Computed values

compound & space group & theory & V/N [A^3/atom] \\
\hline
Pt5Pd2NiSi8 (platinum palladium nickel silicide) & Pm & PET-OMat-S (machine-learned potential) & 14.9 \\